Calculated properties

low-cristobalite SiO2 (101) facet terminated by single silanols at 4.9/nm², O atom (in C6H20HfN3O3Sn; bonded to Sn and Hf; accepting an H bond from O) of the adsorbed product of the step Hf-O-H* + Sn(NMe2)4 → Hf-O-Sn(NMe2)3* + HNMe2 (earlier: HfCl4 binds at O-H and loses Cl as HCl, then H2O replaces the grafted group's Cl with OH, releasing HCl (three times)), surface concentration Γ = 0.61 nm⁻² / HSE06 ΔSCF on r2SCAN+rVV10 geometries (remark: not checked against measurements; the product may have lower forms) / XPS chemical shift of O 1s vs. O bonded to 2 H in H2O(g): -4.09 eV